DFT results

GGA-PBEsol run on Cu2Cr3SbSe8 [R-3m], neutral Se vacancy (next to 3 Cr and 1 Cu), 28-atom cell finished: near-Fermi-level density of states (DOS, window half-width ≈ 0.4 eV) = 0.260 states/eV per atom, DOS spin polarization near E_F = 44.51 %, total spin magnetic moment of the cell = 16.68 Bohr magnetons, maximum spin magnetic moment on a single atom = 2.869 Bohr magnetons
PBE0 run on In4AlP4Sb [#8] finished: calculated widest band gap in the vicinity of the Fermi level = 0.632 eV, calculated energy separation between the highest filled and lowest empty states = 0.632 eV
HSE run on Co4GaSe8 [F-43m], (001) surface, 5.0 Å film finished: near-Fermi-level density of states (DOS, window half-width ≈ 0.2 eV) = 0.390 states/eV per atom
r²SCAN run on LuSi2TaO8 [#119], neutral O vacancy (site 2 of 2), 36-atom cell finished: calculated widest band gap in the vicinity of the Fermi level = 1.958 eV, calculated energy separation between the highest filled and lowest empty states = 1.958 eV
r²SCAN+rVV10 run on Tl2MnSiSe4 [#121], neutral Tl-on-Si antisite defect, 32-atom cell (remark: not the ground state) finished: calculated widest band gap in the vicinity of the Fermi level = 0.608 eV, calculated energy separation between the highest filled and lowest empty states = 0.000 eV
r²SCAN+rVV10 run on Ag3Te2 [#3] finished: near-Fermi-level density of states (DOS, window half-width ≈ 0.4 eV) = 0.472 states/eV per atom
r²SCAN run on Cd7HgS6Se2 [#156], Br-on-Se substitution (next to 4 Cd), 1 in 6 finished: lattice constant a = 4.222 Å, c-axis lattice parameter = 27.62 Å, mean dopant–neighbour distance over the 4 closest atoms = 2.884 Å, volumetric strain based on volume per atom = 1.294 %
GGA-PBEsol run on NaAuI3 [C2/m], (100) surface, 11.0 Å film finished: surface energy = 0.1 J m⁻²